## amorphous Ga2O3, Ga atom (bonded to 5 O at 1.89 to 2.04 Å) (the lower in coupling of 2 such), defect-free, quenched sample 3
LAK on r2SCAN geometries results
remark: such values missed their lab check; a learned potential made the glass
⁷¹Ga C_Q: 17.0 MHz